Calculated properties

According to HISS, ScRhPt₂ (space group P4/mmm) (-2% [100] uniaxial strain) has a calculated band gap of 0.00 eV. According to HSE12s, CdI2-type SnSe₂ (ε_biax = -1.5% in the (0001) plane) has a calculated band gap of 1.22 eV. Experimentally, unstrained SnSe2 (CdI2 type (C6), P-3m1) has a band gap of 1.0 eV (indirect). At the rev-vdW-DF2 level, Mg2ZnN2 (space group I4/mmm) (at 12 GPa) shows a calculated band gap of 0.17 eV. According to r2SCAN0, CsGeSbBr₆ (space group P312) (fixed CsSnSbBr₆ cell) has a calculated band gap of 4.12 eV.